inward B diffusion at Al-terminated θ-CuAl2(001) (1.4 B atoms/nm², from its most stable site up to 2.15 Å deep to that 2.15 to 4.3 Å deep) was studied in BEEF-vdW on rescaled rev-vdW-DF2 geometries (remark: not checked against measurements), where its overall barrier (without zero-point energy) equals 0.34 eV. Within r²SCAN with half a core hole, an O atom (neighbours Zn at 2.02 Å (which has 3 O), Zn at 2.03 Å (4 O), In at 2.16 Å (6 O), In at 2.17 Å (6 O); 2.52 Å from the defect) at an O vacancy (charge 0; the missing O was bonded to 1 Ga and 2 Zn; nearest metals Ga at 1.5 Å, Zn at 1.5 Å, Zn at 2.2 Å, Ga at 3.2 Å and Ga at 3.6 Å) in InGaZnO4 in the amorphous phase (1 eV broadening, energy scale calibrated to ZnO's measured peak) (remark: such values missed their lab check; a learned potential made the glass) is found to have an onset of the O K-edge absorption (where the cross-section reaches 0.25 Mb) of 531.44 eV, a centroid of the O K-edge absorption (over 528 to 548 eV) of 538.66 eV, a peak energy of the O K-edge absorption (1st of 4 peaks) of 533.1 eV, a peak energy of the O K-edge absorption (2nd of 4 peaks) of 534.8 eV, a peak energy of the O K-edge absorption (3rd of 4 peaks) of 538.6 eV and a peak energy of the O K-edge absorption (4th of 4 peaks) of 547.3 eV. Within HSE06 on r²SCAN+rVV10 geometries, an unsupported (100) nanosheet comprising 6 cationic layers of m-Hf0.5Zr0.5O2 (P21/c) (Hf and Zr in alternate planes, with 1 × (3 O replaced by 2 N) on each face per 27 Å² cell) (remark: not checked against measurements) is found to have a surface energy (mean of both faces, relative to the crystal and free NH3 and H2O at 0 K) of 4.4 J/m², an energy relative to the bulk monoclinic (P21/c) phase and free NH3 and H2O at 0 K of 1248.9 meV per cation, an energy change from the bare film (per 3 O replaced by 2 N, taking up NH3 and giving off H2O, negative if favorable) of 4.556 eV, a magnitude of the difference between its faces' vacuum levels of 0.00 eV and a change in ionisation energy from the bare film (from the bulk band edge, mean of both faces) of -2.03 eV. Within RPBE, a substitutional silicon atom in bcc Ta (remark: the same calculation in PBEsol missed its lab check) is found to have a relaxation volume of -5.0 Å³, a slope of the formation energy with tensile biaxial strain in the (110) plane of 58 meV/% and a slope of the formation energy with tensile strain under uniaxial stress along [100] of 14 meV/%. The reaction SiH4 → SiH3* + H* (dissociative adsorption) on Ir(111) surface, no adsorbates or surface termination groups (1.02 nm² cell) was studied in RPBE//r²SCAN+rVV10 (remark: not checked against measurements; other bonds change too), where its reaction energy (from the separated reactants to the product) equals -1.59 eV. adsorbed SiCl4 on amorphous Al2O3 at an OH coverage of 7.2 groups per nm² (coverage 0.90 per nm², intact) was studied in RPBE-D3//r²SCAN+rVV10 (remark: not checked against measurements; one small patch, and a learned potential made the glass; the surface is metastable, as it has a lower form; a bond of the surface opens), where its adsorption energy (negative if bound) equals -0.49 eV. the gas-phase dissociative electron attachment e⁻ + VO(OiPr)2 → V(OiPr)2 + O⁻ was studied in ωB97M-V//ωB97X-D3(BJ) (remark: not checked against measurements), where its thermochemical threshold energy at 0 K equals 4.32 eV. gaseous CF3CFCN was studied in ωB97M-V//ωB97X-D3(BJ) (remark: not checked against measurements), where its adiabatic electron affinity equals 2.67 eV. Within HSE06 on r²SCAN+rVV10 geometries, monoclinic (P21/c) ZrO2 with Ti on 6.25% of the cation sites (clamped to the polar phase's (111) plane at -2% biaxial strain, in its own lowest orientation, one quasi-random Zr30Ti2O64 cell) (remark: not checked against measurements; the monoclinic phase is strongly distorted) is found to have an energy relative to the polar Pca21 film of -35.3 meV per formula unit. Within r²SCAN with HSE06 band edges + a hydrogenic model with r²SCAN's band mass, hydrogen at the sulfur position in cubic CdS in F-43m (in the growth that favours it most, with chemical potentials relative to the elements of -0.71 eV for H and -1.61 eV for S) (remark: not checked against measurements) is found to have a formation energy with Fermi level at valence band top (charge 0) of 2.45 eV. Within r²SCAN+rVV10, the etch step (*Ge)(*GeH)(*Si)Si(OH) + HF(g) → (*Ge)(*GeH)(*Si)SiF + H2O(g) (HF replacing OH) on Si0.5Ge0.5(100), with OH on each dimer's Si and H on its Ge, on alternate sides of the row (at the Si that starts bonded to O at 1.66, Si at 2.36, Ge at 2.40 and Ge at 2.47 Å, whose 1.66 Å bond breaks, 1.22 nm² cell) (remark: one random arrangement of the alloy) is found to have a length of the new Si-F bond in the product of 1.62 Å. the elementary step C2H2* + * → CHC* + H* on Cu(111) was studied in rev-vdW-DF2 (remark: this method missed its lab check), where its activation barrier from the adsorbed reactant equals 1.68 eV and its energy of the transition state relative to the gas-phase reactant equals 0.21 eV. Within transition-state theory on HSE06-D3(BJ)//r²SCAN+rVV10, the reaction O-[C3H9Si]* + MoF6 → O-MoF5* + [C3H9Si]F at a full inhibitor layer of (dimethylamino)trimethylsilane (bound by SiMe3(NMe2) + H* → SiC3H9* + C2H7N; 2.8 per nm²), less one molecule per cell, on amorphous SiO2 with 4.1 OH per nm² (1.45 nm² cell, gas at 10 Pa) (remark: not checked against measurements; an unconfirmed saddle; one patch of a glass that a learned potential made; the slab has a lower form; with estimated vibrations) is found to have a log10 of the rate constant of the reaction from the adsorbed state in s⁻¹ (400 °C) of -2.5. Within r2SCAN, orthorhombic Pca2_1 Hf0.5Zr0.5O2 with Y and Ti on 6.25% and 3.12% of the cation sites and compensating V_O on 1.56% of the O sites (stress-free, one quasi-random Zr15Hf14Y2TiO63 cell) (remark: not checked against measurements) is found to have a Hill bulk modulus of 202 GPa and a Hill shear modulus of 100 GPa. Within r²SCAN ΔSCF on r²SCAN+rVV10 geometries, an O atom (in CO; bonded to C) of reacted tricarbonyl(1,3-cyclohexadiene)ruthenium (split into C8H8O2Ru (on Ru) and CO (on Ru)) on adsorbate-free Ru (0001) facet (coverage 0.99 per nm²) (remark: its lab check passed, but had no case like this; other products may be lower) is found to have a core-level O 1s binding energy (from the Fermi level, calibrated to one measured line) of 530.31 eV. Within rev-vdW-DF2, the reaction MoF6* → MoF5* + F* on Mo(110) precovered with 10.7 H per nm² (1.12 nm² cell) (remark: this method missed its lab check on clean surfaces' barriers; the barrier may be too low, as DFT didn't follow the whole path; no saddle was found on the path) is found to have an energy of the proposed path's top relative to the gas-phase reactant of -2.16 eV.